DFT results

orthorhombic TmIrGa (Pnma, #62) was studied in r²SCAN, where its volume equals 18.3 Å³ per atom. Within r²SCAN+rVV10, the (201) surface of NbIr2 (P4/mcc) (remark: perhaps lowered by a distortion) is found to have a surface energy of 2.41 J/m². Interstitial H in MgZn2N2 (P-3m1) was studied in a hydrogen-like model (on r²SCAN's band mass) (remark: a hydrogen-like estimate), where its defect's donor level, below the conduction-band bottom equals 0.00 eV and its defect's deepest level, from the nearer band edge equals 0.00 eV. BiInHf2Ti4O16 (P2/c) was studied in r²SCAN+rVV10, where its formation energy equals -2.98 eV per atom.